According to RPBE, grain boundary diffusion of La along the Σ5 (210)[001] symmetric tilt grain boundary in fcc Rh (remark: the same calculation in r2SCAN missed its lab check) has an excess energy of La on a substitutional site over the most favorable La configuration there of 1.14 eV, an E(La_Rh + V_Rh pair) − E(most stable La state there) of 0.00 eV and an interstitial or interstitialcy La defect energy, with the most stable La state there as zero of 1.98 eV.